DFT results

Formula & Case & Functional & Remark & Energy change on moving Be from the film's middle to the site, negative if favorable [eV per Be] \\
\hline
a free-standing (100) film of 6 cation layers cut from polar orthorhombic (Pca21) ZrO2 & polar axis c, 1×2 cell, bare, doped with 1 Be for Zr and 1 O vacancy per 51 Å² cell, dopants in the outermost cation layer & PBEsol on r2SCAN+rVV10 geometries & the same calculation in r2SCAN+rVV10 missed its lab check; the doped film is only metastable with the dopants in the middle; includes a rearrangement of a face with the dopants in the middle & -1.868 \\